Computed values

When GeSi2O6 (space group C2) (-2% biaxial strain in the (001) plane) is calculated with HSE06@PBE, the calculated energy band gap is 6.6 eV.